## Co$_2$AlSi$_2$ (space group P$\bar{3}$m1, No. 164)
HSE12s results
remark: without LO-TO splitting
highest zone-center phonon frequency: 444 cm⁻¹

## Bi2O2Se (space group I4/mmm), +3% biaxial strain in the (100) plane, other dimensions held
PET-OMat-S (machine-learned potential) results
remark: without LO-TO splitting
highest zone-center phonon frequency: 388 cm⁻¹